First-principles data

the Mg4Ag3Ge (11-20) surface (R-3m) (4.7 Å film) was studied in r²SCAN, where its workfunction equals 3.92 eV.
the TiTa2W2Mo4 (1 0 0) surface (C2/m) (6.4 Å film) was studied in BEEF-vdW, where its workfunction equals 4.50 eV.
TeOS (P21/m) was studied in MACE-MPA-0+D3(BJ) (machine-learned potential), where its mean atomic volume equals 20.1 Å³/atom.
Within vdW-DF-cx, the point defect Li_i^{×} in K3NaP2O6F2 (P-3m1) (28-atom cell, from the pure elements) (remark: doubtful: it includes the strain energy of another functional's geometry) is found to have an energy of formation of 2.19 eV.
Within r²SCAN, Gd substituting for Pb in alpha-PbO2 (Pbcn) (1 in 8) is found to have a total magnetic moment per cell of 6 μ_B and a highest spin magnetic moment among all atomic sites of 6.861 μ_B.
The point defect Vac_Zn^{×} (site 2 of 2) in MgHgZnS3 (P3m1) (48-atom cell) was studied in r²SCAN, where its average displacement of first-nearest-neighbor atoms away from the defect site equals 0.046 Å and its maximum displacement of a host atom from its unrelaxed position equals 0.115 Å.
Within vdW-DF2, the (110) surface of RuPtNi3Al5 (P4mm) (6.3 Å film) is found to have a density of electronic states g(E) within roughly 0.2 eV on either side of the Fermi level of 0.512 states/eV per atom.
Within GAM, the point defect Ag_Zn^{×} (site 1 of 2) in Ag12Zn3Ga (P4/mmm) (32-atom cell) is found to have a density of electronic states g(E) within roughly 0.4 eV on either side of the Fermi level of 0.270 states/eV per atom.
P substituting for As (site 1 of 2) in K2Mo3As3 (P-6m2) (1 in 12) was studied in GGA-PBEsol, where its substitutional energy equals -0.20 eV.
A neutral Ti vacancy (site 2 of 2) in ZrTi4Se10 (P-3m1) (45-atom cell) was studied in r2SCAN+D3(BJ), where its average displacement of first-nearest-neighbor atoms away from the defect site equals -0.095 Å and its maximum displacement of a host atom from its unrelaxed position equals 0.166 Å.
Ir3Co (Imm2) was studied in MACE-MPA-0 (machine-learned potential), where its mean atomic volume equals 13.7 Å³/atom.
The point defect Vac_Sb^{×} in Al7P4Sb3 (R3) (42-atom cell, from the pure elements) was studied in HSE (remark: doubtful: it includes the strain energy of another functional's geometry), where its energy of formation equals 3.93 eV.
Within HISS, a neutral Ca vacancy (next to 7 Cu) in Ca4Cu3Al (Pmm2) (32-atom cell) is found to have a density of electronic states g(E) within roughly 0.4 eV on either side of the Fermi level of 0.496 states/eV per atom.
The point defect As_In^{×} (next to 2 As and 2 P) in In2Ga4P3As3 (P1) (24-atom cell) was studied in r2SCANh, where its theoretical maximum bandgap in the neighbourhood of the Fermi energy equals 0.446 eV and its theoretical HOMO-LUMO energy gap ΔEHL equals 0.446 eV.
Within GGA-PBEsol, the point defect S_Cl (4-fold site) in potassium trichloride (P-1) (1 in 24) is found to have a substitutional energy of 1.34 eV.
HfAuIn (Cmcm) was studied in HSE, where its theoretical band gap equals 0.00 eV.